DFT results

| Formula | Space group | Case | Method | Remark | Result |
|---|---|---|---|---|---|
| NiB2O4 | C2/c | Br substituting for O (site 1 of 2), 6.25% Br | PBEsol | not the ground state | total spin magnetic moment of the cell 7 μB; largest on-site spin moment 1.588 μB |
| Sr4N2BrI | No. 166 | neutral Sr_i, 32-atom supercell | r2SCAN+D4 | - | total spin magnetic moment of the cell 2 μB; largest on-site spin moment 0.200 μB |
| CdZnGeO4 | No. 8 | neutral V_Ge (6-fold site), 28-atom supercell | r2SCAN+rVV10 | - | total spin magnetic moment of the cell 4 μB; largest on-site spin moment 0.830 μB |
| Pt3SeS5 | - | Al substituting for Pt (next to 6 S) in a sheet, 1 in 9 | vdW-DF2 | - | total spin magnetic moment of the cell 1 μB; largest on-site spin moment 0.123 μB |
| Rb2MgMnF6 | No. 225 | Ca_Mg, sublattice concentration 1/4 | vdW-DF | - | total spin magnetic moment of the cell 20 μB; largest on-site spin moment 4.625 μB |
| scheelite-type SrMoO4 | - | Ti_Sr, sublattice concentration 1/8 | BEEF-vdW | - | total spin magnetic moment of the cell 2.002 μB; largest on-site spin moment 1.514 μB |
| CaB2S4 | No. 9 | neutral V_Ca, 42-atom supercell | PBEsol | doubtful: two programs disagree under PBEsol | total spin magnetic moment of the cell 0.259 μB |
| MnIn2GeO6 | R3 | neutral In vacancy (site 2 of 2), 40-atom cell | r2SCAN | - | total spin magnetic moment of the cell 17 μB; largest on-site spin moment 4.313 μB |
| tetragonal SrTiO3 | No. 140 | N_O (6-fold site), doped with 16.7% nitrogen | WC | - | total spin magnetic moment of the cell 1 μB; largest on-site spin moment 0.819 μB |
| Ca3InN3 | No. 63 | neutral N_i, 28-atom supercell | LAK | - | total spin magnetic moment of the cell 1 μB |
| Mg2SiO4 | Fd-3m | Mn substituting for Mg, 1 in 16 | PBEsol | - | total spin magnetic moment of the cell 5 μB; largest on-site spin moment 4.199 μB |
| shcherbinaite (V2O5) | - | Al_V, sublattice concentration 1/8 | PBEsol | - | total spin magnetic moment of the cell 2 μB; largest on-site spin moment 1.282 μB |
| CaCrF5 | C2/m | Fe substituting for Cr (site 1 of 2), 1 in 4 | PBEsol | - | total spin magnetic moment of the cell 2 μB; largest on-site spin moment 4.057 μB |
| LiMgFeO3 | C2 | neutral Mg vacancy, 36-atom cell | r2SCAN+rVV10 | - | total spin magnetic moment of the cell 2 μB; largest on-site spin moment 3.985 μB |
| Mg2SnGeN4 | Pmn21 | In substituting for Sn, 1 in 4 | r2SCAN | - | total spin magnetic moment of the cell 1 μB; largest on-site spin moment 0.179 μB |
| Ga2Al2PAs3 | No. 38 | neutral V_As (site 1 of 2), 32-atom supercell | r2SCAN | doubtful | total spin magnetic moment of the cell 0.333 μB; largest on-site spin moment 0.045 μB |